DFT results

According to r²SCAN + T-matrix and Boltzmann transport, P on O's site in bixbyite In2O3 [Ia-3] (charge +3, P relaxed off the site, like an interstitial beside a vacancy, no free-carrier scattering, 1e20 defects/cm³) (remark: this method missed its lab check on dopants that give free carriers; the defect's scattering is probably a little low) has a phonon heat conductivity at a temperature of 200 K of 10.4 W/mK, a phonon heat conductivity at a temperature of 400 K of 6.11 W/mK and a phonon heat conductivity at a temperature of 600 K of 4.59 W/mK.
According to HSE06 (partly with r²SCAN force constants) + T-matrix and Boltzmann transport, N on O's site in wurtzite ZnO [P63mc] (charge +1, 2 unpaired electrons, no free-carrier scattering, 1e20 defects/cm³, averaged over directions) (remark: the same calculation in r2SCAN missed its lab check on dopants that give free carriers; the defect's scattering is probably a little low; leaves out scattering by the defect's spin or reorientation; from a small supercell, whose images affect the defect strongly) has a phonon heat conductivity at a temperature of 200 K of 33.3 W/mK, a phonon heat conductivity at a temperature of 400 K of 19.8 W/mK and a phonon heat conductivity at a temperature of 600 K of 14.0 W/mK.
At the r²SCAN + T-matrix and Boltzmann transport level, As on O's site in rutile SnO2 [P42/mnm] (charge +3, As relaxed off the site, like an interstitial beside a vacancy, no free-carrier scattering, 1e20 defects/cm³, averaged over directions) (remark: this method missed its lab check on dopants that give free carriers; the defect's scattering is probably a little low) shows a phonon heat conductivity at a temperature of 200 K of 28.3 W/mK, a phonon heat conductivity at a temperature of 400 K of 17.4 W/mK and a phonon heat conductivity at a temperature of 600 K of 13.0 W/mK.
At the r²SCAN + T-matrix and Boltzmann transport level, interstitial Ti in zinc-blende GaAs [F-43m] (charge +1, 3 unpaired electrons, no free-carrier scattering, 1e20 defects/cm³) (remark: this method missed its lab check on dopants that give free carriers; the defect's scattering is probably a little low; leaves out scattering by the defect's spin or reorientation) shows a phonon heat conductivity at a temperature of 200 K of 40.0 W/mK, a phonon heat conductivity at a temperature of 400 K of 21.8 W/mK and a phonon heat conductivity at a temperature of 600 K of 15.0 W/mK.
At the HSE06 (partly with r²SCAN force constants) + T-matrix and Boltzmann transport level, the point defect Clᵢ in wurtzite GaN (charge +1, no free-carrier scattering, 1e20 defects/cm³, averaged over directions) (remark: the same calculation in r2SCAN missed its lab check on dopants that give free carriers; the defect's scattering is probably a little low; rough, as a distortion around the defect is nearly unstable) shows a phonon heat conductivity at a temperature of 200 K of 70.3 W/mK, a phonon heat conductivity at a temperature of 400 K of 52.6 W/mK and a phonon heat conductivity at a temperature of 600 K of 42.4 W/mK.
At the r²SCAN + T-matrix and Boltzmann transport level, the point defect Ru_Ga in zinc-blende GaP [#216] (charge +1, no free-carrier scattering, 1e20 defects/cm³) (remark: this method missed its lab check on dopants that give free carriers; the defect's scattering is probably a little low) shows a phonon heat conductivity at a temperature of 200 K of 123 W/mK, a phonon heat conductivity at a temperature of 400 K of 59.3 W/mK and a phonon heat conductivity at a temperature of 600 K of 37.6 W/mK.
According to HSE06 (partly with r²SCAN force constants) + T-matrix and Boltzmann transport, the point defect Sb_Mg in MgO [#225] (charge -1, no free-carrier scattering, 1e20 defects/cm³) (remark: the same calculation in r2SCAN missed its lab check on dopants that give free carriers; the defect's scattering is probably a little low; may not be converged in the phonon mesh) has a phonon heat conductivity at a temperature of 200 K of 25.9 W/mK, a phonon heat conductivity at a temperature of 400 K of 20.0 W/mK and a phonon heat conductivity at a temperature of 600 K of 15.0 W/mK.
At the r²SCAN + T-matrix and Boltzmann transport level, interstitial C in monoclinic HfO2 [P21/c] (neutral, 1e20 defects/cm³, averaged over directions) (remark: this method missed its lab check; the host's anharmonic force constants fit less well than usual; its structure depends on the supercell's size) shows a phonon heat conductivity at a temperature of 200 K of 17.2 W/mK, a phonon heat conductivity at a temperature of 400 K of 8.61 W/mK and a phonon heat conductivity at a temperature of 600 K of 5.94 W/mK.